First-principles data

formula; system; functional; remark; lowest harmonic normal-mode frequency within the band [cm⁻¹]; highest harmonic frequency in the band [cm⁻¹]
clean (2 × 1) Si(001) surface; band of the antisymmetric C-H stretch of CH3 bonded to Si (2 modes per cell) at the reacting site after the step SiH3CH3(g) → SiH2CH3* + H* (at the two atoms of one dimer (bare Si and bare Ge)), 2.4 nm² surface cell; r²SCAN+rVV10; the product may have lower forms; 3094; 3103